DFT results

Crystal	Space group	Theory	Absorption cross section per particle volume (C_abs/V) for a small sphere immersed in water, 400 to 700 nm [μm²/μm³]	Absorption cross section per particle volume (C_abs/V) for a small sphere immersed in water, 700 to 1350 nm [μm²/μm³]
CuAgZnGa	F-43m	r²SCAN	11	4.1
Ag₁₅ZnIn₄	P4/mmm	r²SCAN	21	1.6
Pt5Zn4Ga	P4/mmm	r²SCAN	20	5.7
Sc₂CoZn	Fm3̄m	r²SCAN	17	9.9
YRh6Ge3Si	P-6m2	r²SCAN	14	4.5
TmPtAs	P6₃/mmc	r²SCAN	16	6.1
CaPd6Sb4	P-6m2	r²SCAN	23	5.9
CaYAg₆	Pm3̄	r²SCAN	19	4.8